Computed values

| crystal | symmetry | system | theory | largest phase-matched effective d at 1550 nm [pm/V] | phase-matched d²/n³ at 1550 nm [pm²/V²] | powder's d at 1550 nm [pm/V] | d for like polarisations at 1550 nm in the best direction [pm/V] |
|---|---|---|---|---|---|---|---|
| SrHgCl4 | I-42m | wavelength: 1550 | at 1550 nm, r2SCAN carried to HSE06's gap by Miller's rule | 0.00 | 0.00 | 2.00 | 2.74 |